First-principles data

Task: estimate the ωB97M-V//r2SCAN+rVV10 result for the reaction O-H* + HfCp(NMe2)3 → O-Hf(C5H5)(NMe2)2* + HNMe2 (HfCp(NMe2)3 = (cyclopentadienyl)tris(dimethylamido)hafnium) at a full inhibitor layer of butylphosphonic acid (bound by BuPO3H2 + OH* → PC4H10O3* + H2O; 3.3 per nm²), less one molecule per cell, on amorphous HfO2 with 6.7 OH per nm² (1.19 nm² cell) (remark: not checked against measurements; from a constrained structure, not a true saddle; one patch of a glass that a learned potential made).
Answer: TS energy relative to separated reactants -1.36 eV, activation energy Ea referenced to the adsorbed state -0.04 eV and TS energy on the inhibited surface relative to that on the uninhibited surface, each at its best site 0.44 eV

Task: estimate the rev-vdW-DF2//r2SCAN+rVV10 result for the reaction Mo(CO)6 → Mo(CO)5* + CO* at a full inhibitor layer of 1,2,4-triazole (bound by triazole → C2H3N3*; 2.7 per nm²), less one molecule per cell, on bare W(110) (1.48 nm² cell) (remark: not checked against measurements; an unconfirmed saddle).
Answer: TS energy relative to separated reactants -3.82 eV, activation energy Ea referenced to the adsorbed state 0.71 eV and TS energy on the inhibited surface relative to that on the uninhibited surface, each at its best site 1.03 eV

Task: estimate the r2SCAN+rVV10 result for the reaction Ru(C6H6)(chd) → C12H13Ru* + H* (by C-H scission; Ru(C6H6)(chd) = (benzene)(1,3-cyclohexadiene)ruthenium) at a full inhibitor layer of acetic acid (bound by AcOH → C2H3O2* + ½ H2; 7.6 per nm²) on bare Ru(0001) (1.57 nm² cell) (remark: not checked against measurements; from a constrained structure, not a true saddle; the inhibitors move aside, over an unknown barrier).
Answer: TS energy relative to separated reactants 6.43 eV, activation energy Ea referenced to the adsorbed state 6.87 eV and TS energy on the inhibited surface relative to that on the uninhibited surface, each at its best site 9.56 eV

Task: estimate the r2SCAN+rVV10 result for the reaction [C5H7O2]* + MoCp2H2 → H* + [C5H7O2]MoH(C5H5)2* (MoCp2H2 = bis(cyclopentadienyl)dihydridomolybdenum) at a full inhibitor layer of acetylacetone (enol) (bound by Hacac → C5H7O2* + ½ H2; 3.4 per nm²) on clean TiN(100) (1.78 nm² of surface per supercell) (remark: not checked against measurements; a structure isn't fully relaxed; from a constrained structure, not a true saddle).
Answer: TS energy relative to separated reactants 5.55 eV and activation energy Ea referenced to the adsorbed state 6.11 eV

Q: What does HSE06-D3(BJ)//r2SCAN+rVV10 give for the reaction [CH3O3S]* + HfCl4 → Cl* + [CH3O3S]HfCl3 at a full inhibitor layer of methanesulfonic acid (bound by MeSO3H + NH2* → CH3SO3* + NH3; 3.4 per nm²), less one molecule per cell, on amorphous Si₃N₄ with 4.3 NH₂ and 4.3 NH per 100 Å² of surface (1.16 nm² of surface per supercell) (remark: not checked against measurements; its edge-sharing tetrahedra may be unusually reactive; one patch of a glass that a learned potential made; the slab has a lower form)?
A: The TS energy relative to separated reactants is 0.58 eV, the activation energy Ea referenced to the adsorbed state is 1.92 eV, the reaction energy from the separated reactants to the adsorbed products is 0.16 eV and the overall energy change of reaction from isolated reactants to isolated products is 0.49 eV.

Task: estimate the optB88-vdW//r2SCAN+rVV10 result for the reaction WF6 → WF5* + F* at a full inhibitor layer of (dimethylamino)trimethylsilane (bound by SiMe3(NMe2) + H* → SiC3H9* + C2H7N; 2.8 per nm²), less one molecule per cell, on amorphous SiO₂ film surface with an areal OH density of 4.1/nm² (1.45 nm² of surface per supercell) (remark: not checked against measurements; an unconfirmed saddle; one patch of a glass that a learned potential made; the slab has a lower form).
Answer: TS energy relative to separated reactants 0.25 eV, activation energy Ea referenced to the adsorbed state 0.76 eV and TS energy on the inhibited surface relative to that on the uninhibited surface, each at its best site -0.14 eV

Q: What does rev-vdW-DF2//r2SCAN+rVV10 give for the reaction O-H* + HfCl4 → O-HfCl3* + HCl at a full inhibitor layer of aniline (bound by aniline + OH* → C6H6N* + H2O; 4.5 per nm²) on amorphous Al₂O₃ film surface with an areal OH density of 7.2/nm² (1.11 nm² of surface per supercell) (remark: not checked against measurements; from a constrained structure, not a true saddle; one patch of a glass that a learned potential made; other bonds change too; the slab has a lower form)?
A: The TS energy relative to separated reactants is 4.79 eV, the activation energy Ea referenced to the adsorbed state is 5.10 eV and the TS energy on the inhibited surface relative to that on the uninhibited surface, each at its best site is 6.12 eV.

Q: What does r2SCAN+rVV10 give for the reaction Hf-O + H2O → Hf-OH + H-O of one molecule with one Hf-O bond in Hf₂Si₂O₅N₂ glass (3 typical bonds, averaged) (remark: barely checked against measurements; a learned potential made the glass; probably about 0.2 eV too low, to judge by coupled cluster on molecules; the search is unsure in glasses with a metal; many such bonds gave no path; at some sites the attacked bond doesn't fully break; a higher saddle may lie on the way; at some sites a higher saddle may lie on the way)?
A: The ΔE‡ (relative to the separated gas molecule and glass) is 0.99 eV.

Task: estimate the rev-vdW-DF2//r2SCAN+rVV10 result for the reaction Mo(PhEt)2 → Mo(PhEt)* + PhEt* (Mo(PhEt)2 = bis(ethylbenzene)molybdenum) at a full inhibitor layer of butanethiol (bound by BuSH → C4H9S* + ½ H2; 5.9 per nm²) on pristine Mo(110) (1.54 nm² of surface per supercell) (remark: not checked against measurements; a structure isn't fully relaxed; a surface atom is drawn up, over an unknown barrier; the top may be a constrained point on the way into the layer).
Answer: TS energy relative to separated reactants 8.95 eV and TS energy on the inhibited surface relative to that on the uninhibited surface, each at its best site 11.85 eV

Task: estimate the r2SCAN+rVV10 result for the reaction P-O + HF → P-F + H-O of one molecule with one P-O bond in Si₃₂P₄O₇₄ model of phosphosilicate glass with one phosphorus atom per eight silicon atoms (one site chosen for a low-lying TS, d(P–O) = 1.58 Å, ∠P–O–P = 132°, 4 O on the attacked P, 2 P on the leaving O) (remark: barely checked against measurements; the glass is a bond-switching model; other bonds change too; probably about 0.2 eV too low, to judge by coupled cluster on molecules; the highest of 3 saddles; the H passes by way of another atom; a higher saddle may lie on the way).
Answer: ΔE‡ (relative to the separated gas molecule and glass) 0.34 eV